Computed values

[r2SCAN+rVV10] orthorhombic S2Se6TaW3 [Pmm2], neutral Se vacancy (site 1 of 3), 24-atom cell, from the pure elements: formation enthalpy = 3.39 eV
[DFT (r2SCAN)] triclinic AgFNiO4S [P-1], neutral F vacancy, 32-atom cell, from the pure elements: formation enthalpy = 4.95 eV
[r2SCAN+rVV10] monoclinic ordered Sc0.125In0.75Al0.125N [C2/m], neutral In vacancy (site 1 of 3), 32-atom cell, from the pure elements: formation enthalpy = 5.37 eV
[WC] CaRhGe2 [C2/m], neutral Ge-on-Rh antisite, 32-atom cell, from the pure elements (remark: doubtful: it includes the strain energy of another functional's geometry): formation enthalpy = 0.99 eV
[DFT (r2SCAN)] tetragonal Ga2RhSc3 [P4/mmm], neutral Sc-on-Rh antisite defect, 24-atom cell, from the pure elements: formation enthalpy = 3.04 eV
[MS-B86bl] Sr2MgGa3Sn4 [P-4m2], neutral Sn vacancy (site 3 of 3), 30-atom cell, from the pure elements (remark: doubtful: it includes the strain energy of another functional's geometry): formation enthalpy = 0.59 eV
[DFT (r2SCAN)] trigonal NbW2 [P-3m1], neutral W vacancy (next to 3 Nb and 5 W), 36-atom cell, Nb-rich: formation enthalpy = 4.17 eV
[DFT-PBEsol] In6GaBi [P4/mmm], neutral Bi-on-Ga antisite, 32-atom cell, from the pure elements (remark: doubtful): formation enthalpy = 0.25 eV
[DFT-PBEsol] tetragonal MnPd4Ti3 [P4/mmm], neutral Ti vacancy (14-fold site), 32-atom cell, from the pure elements: formation enthalpy = 3.79 eV
[DFT (LDA)] Cd2ZnS2Se [R3], neutral S vacancy (next to 2 Cd and 2 Zn), 48-atom cell, from the pure elements: formation enthalpy = 2.89 eV
[r2SCAN+D3(BJ)] tetragonal Ge4N3Sc10 [I4/mmm], neutral N vacancy (site 2 of 2), 34-atom cell, from the pure elements: formation enthalpy = 4.84 eV
[DFT-PBEsol] orthorhombic MoReS2Te2 [Imm2], neutral Te-on-S antisite defect (next to 2 Mo and 1 Re), 24-atom cell, from the pure elements: formation enthalpy = 1.24 eV